Computed values

| compound | symmetry | case | method | surface energy per unit area [J/m²] |
|---|---|---|---|---|
| HfMo2 | Fd-3m | (311) surface | DFT (r2SCAN) | 2.8 |